DFT results

Calculations on Pd_i diffusion in tetragonal dititanium nitride (P42/mnm, no. 136) with DFT-r2SCAN (remark: not checked against measurements) yield an E_m along [001] of 0.54 eV, a migration energy for three-dimensional diffusion of 2.40 eV and a highest saddle-point energy along the Pd diffusion path relative to bulk Pd of 4.30 eV.

With RPBE on r2SCAN geometries, we obtain for vacancy-assisted palladium migration in hexagonal osmium (P63/mmc, no. 194) (on Os's site, paired with a vacancy of Os) (remark: not checked against measurements) a migration barrier within the (001) plane of 2.97 eV, an upper bound on the migration barrier for three-dimensional diffusion of 3.14 eV, a highest saddle-point energy for solute jumps, relative to the most stable solute–vacancy pair of 2.01 eV and a solute–vacancy binding energy (positive = attractive) of 0.37 eV.

With DFT-PBEsol, we obtain for diffusion of the interstitial B in bulk CsCl-type NiAl (remark: not checked against measurements) a migration activation energy of 0.15 eV.

With PBEsol on r2SCAN geometries, we obtain for Al_i diffusion in cubic nickel disilicide (Fm-3m, no. 225) (remark: not checked against measurements) a migration energy for three-dimensional diffusion of 1.36 eV and a highest saddle-point energy along the Al diffusion path relative to bulk Al of 4.53 eV.

Calculations on Os_i diffusion in orthorhombic rhodium silicide (Pnma, no. 62) (axes b < a < c) with optB86b-vdW on r2SCAN geometries (remark: not checked against measurements) yield an E_m along [010] of 1.59 eV, a migration barrier within the (001) plane of 2.36 eV, a migration energy for three-dimensional diffusion of 2.37 eV, a highest saddle-point energy along the Os diffusion path relative to bulk Os of 5.04 eV, a relative energy of the true interstitial configuration, referenced to the most stable configuration with the atom on a host site of 0.47 eV and an interstitial migration energy E_m along a path that never takes a substitutional site of 1.77 eV.

With RPBE on r2SCAN geometries, we obtain for vacancy-assisted rhodium migration in hexagonal tantalum disilicide (P6222, no. 180) (on Ta's site, paired with a vacancy of Ta) (remark: not checked against measurements; an upper bound; a lower path may be missing; activation energies built on it missed their lab check) a migration energy for three-dimensional diffusion of 5.20 eV and a highest saddle-point energy for solute jumps, relative to the most stable solute–vacancy pair of 3.36 eV.

Calculations on diffusion of the interstitial B along the coincidence interface of tetragonal MoSi2(110) with N-terminated TiN(111) (matched at 4:9 surface cells, rotated by 0.1°, TiN strained by 0.9% and 0.6%) with RPBE (remark: the same calculation in r2SCAN missed its lab check; an idealized interface; some host atoms leave their sites in the lowest form) yield an activation energy for migration along [-111] of 2.24 eV, a migration barrier in the plane, perpendicular to [-111] of 2.24 eV, a lowest-direction migration energy relative to bulk of 0.45 eV and a migration barrier in the easiest direction minus the bulk's, plus the segregation energy of -2.04 eV.

With RPBE, we obtain for diffusion of the pair of substitutional P and a vacancy on Si sites along the (211) twin boundary in C11b MoSi2 (remark: not checked against measurements) an activation energy for migration along [1-20] of 1.22 eV, an activation energy for migration along [21-5] of 1.22 eV and a lowest-direction migration energy relative to bulk of 0.45 eV.

With DFT-r2SCAN, we obtain for diffusion of the interstitial O in bulk B20 CoSi (remark: this method missed its lab check; not relaxed in its magnetic state) a migration activation energy of 1.12 eV.

With PBEsol on r2SCAN geometries, we obtain for vacancy-assisted iron migration in cubic IrAl (Pm-3m, no. 221) (on Ir's site, paired with a vacancy of Ir) (remark: not checked against measurements; an upper bound; activation energies built on it missed their lab check) a migration energy for three-dimensional diffusion of 4.67 eV and a highest saddle-point energy for solute jumps, relative to the most stable solute–vacancy pair of 3.52 eV.

Calculations on La migration by the vacancy mechanism in NiSi (Pnma) (on Si's site, paired with a vacancy of Si, axes b < a < c) with optB86b-vdW on r2SCAN geometries (remark: not checked against measurements; an upper bound; activation energies built on it missed their lab check) yield an E_m along [010] of 1.57 eV, an upper bound on E_m for in-plane migration in (001) of 2.18 eV and an upper bound on the migration barrier for three-dimensional diffusion of 2.49 eV.

With DFT-PBEsol, we obtain for Ti-Si divacancy in TiSi (Pnma) (remark: the same calculation in r2SCAN missed its lab check on diffusion in compounds; the path runs obliquely to this direction) a migration energy E_m (∥ c) of 1.88 eV and a Q∥c (formation plus migration), stoichiometric crystal at 300 °C of 5.87 eV.

Calculations on Li_i diffusion in hexagonal hafnium diboride (P6/mmm, no. 191) with DFT-r2SCAN (remark: not checked against measurements) yield a migration barrier within the (001) plane of 0.83 eV and a migration energy for three-dimensional diffusion of 1.81 eV.

Calculations on vacancy-assisted potassium migration in orthorhombic titanium disilicide (Cmcm, no. 63) (on Si's site, paired with a vacancy of Si, axes a < c < b) with optB86b-vdW on r2SCAN geometries (remark: not checked against measurements; activation energies built on it missed their lab check) yield an E_m along [100] of 1.91 eV, an upper bound on E_m for in-plane migration in (010) of 2.10 eV, an upper bound on the migration barrier for three-dimensional diffusion of 3.31 eV and a highest saddle-point energy for solute jumps, relative to the most stable solute–vacancy pair of 1.91 eV.

With DFT-PBEsol, we obtain for Br migration by the interstitial mechanism in CuAu-I ordered InGaAs2 (P-4m2) (an ordered alloy, path: the lowest for long-range travel within one plane, charge -1) (remark: not checked against measurements) a migration barrier E_m of 0.96 eV, a migration volume (positive if pressure raises the barrier) of 8.5 Å3, a biaxial strain sensitivity of the activation energy for migration, (001) plane, tension positive of -62 meV/%, a min. dE_m/dε over orientations (uniaxial stress ∥ [100], tetragonal cell, tensile ε > 0) of -97 meV/% and a highest slope of migration energy versus tensile strain among orientations, uniaxial stress along [100] (tetragonal axes) of 40 meV/%.

With RPBE, we obtain for diffusion of the pair of substitutional Cu and a vacancy on Co sites along the Σ11 (113)[1-10] symmetric tilt grain boundary in fluorite CoSi2 (remark: not checked against measurements; a path might leave an antisite behind; a lower path may exist) an activation energy for migration along [1-10] of 3.94 eV, an activation energy for migration along [33-2] of 3.94 eV, a lowest-direction migration energy relative to bulk of 1.46 eV and a migration barrier in the easiest direction minus the bulk's, plus the segregation energy of -0.13 eV.

Calculations on Ga_i diffusion in tetragonal iridium oxide (P42/mnm, no. 136) with PBEsol on r2SCAN geometries (remark: not checked against measurements) yield an E_m along [001] of 0.28 eV, a migration energy for three-dimensional diffusion of 1.72 eV and a highest saddle-point energy along the Ga diffusion path relative to bulk Ga of 2.73 eV.

With PBEsol on r2SCAN geometries, we obtain for Re_i diffusion in cubic tantalum carbide (Fm-3m, no. 225) (remark: not checked against measurements) a migration energy for three-dimensional diffusion of 0.89 eV and a highest saddle-point energy along the Re diffusion path relative to bulk Re of 11.64 eV.

Calculations on In migration by the interstitial mechanism in ZrSiO4 (I41/amd) (path: the lowest for long-range travel along one line, charge +3) with DFT-PBEsol (remark: not checked against measurements) yield a migration barrier E_m of 0.21 eV.

Calculations on diffusion of the In_Zr-V_Zr complex in rock salt zirconium nitride (Fm-3m, no. 225) (path: the lowest for long-range travel) with DFT-r2SCAN (remark: not checked against measurements) yield a migration barrier E_m of 4.38 eV.

Calculations on vacancy-assisted silicon migration in cubic RuTi (Pm-3m, no. 221) (on Ru's site, paired with a vacancy of Ru) with optB86b-vdW on r2SCAN geometries (remark: not checked against measurements; a structure wasn't relaxed in its final electronic state; an upper bound; activation energies built on it missed their lab check) yield a migration energy for three-dimensional diffusion of 3.91 eV and a highest saddle-point energy for solute jumps, relative to the most stable solute–vacancy pair of 2.09 eV.

Calculations on Si_i diffusion in hexagonal molybdenum monocarbide (P-6m2, no. 187) with DFT-r2SCAN (remark: not checked against measurements) yield a migration barrier within the (001) plane of 2.16 eV, an upper bound on the migration barrier for three-dimensional diffusion of 5.06 eV and a highest saddle-point energy along the Si diffusion path relative to bulk Si of 6.66 eV.

Calculations on Mg_i diffusion in hexagonal titanium diboride (P6/mmm, no. 191) with optB86b-vdW on r2SCAN geometries (remark: not checked against measurements) yield a migration barrier within the (001) plane of 0.58 eV, a migration energy for three-dimensional diffusion of 1.40 eV, a relative energy of the true interstitial configuration, referenced to the most stable configuration with the atom on a host site of 0.11 eV and an interstitial migration energy E_m along a path that never takes a substitutional site of 0.47 eV.

Calculations on diffusion of the pair of substitutional Zn and a vacancy on Ru sites in bulk CsCl-type RuAl with DFT-PBEsol (remark: not checked against measurements) yield a migration activation energy of 2.43 eV.

With optB86b-vdW on r2SCAN geometries, we obtain for V migration by the interstitial mechanism in MoP (P-6m2) (remark: not checked against measurements) an E_m along [001] of 0.81 eV, a migration energy for three-dimensional diffusion of 1.59 eV and a highest saddle-point energy along the V diffusion path relative to bulk V of 5.77 eV.

Calculations on As_i diffusion in rhombohedral lanthanum aluminate (path: the lowest for long-range travel, charge -1) with DFT-PBEsol (remark: depends on the cell's size; not checked against measurements) yield a migration barrier E_m of 1.14 eV.